Simulation summary

When Pt/Ti(0001) (single adatom, 3% biaxial tensile strain) is calculated with GGA-PBEsol, the shortest adatom–Ti bond length at the saddle point of the hop with the lowest activation energy is 2.45 Å, the perpendicular height at the transition state for the most favourable hop, referenced to the clean surface's highest atom is 1.74 Å and the absolute Hirshfeld spin moment of the adatom at the saddle point of the easiest hop is 0.00 Bohr magnetons.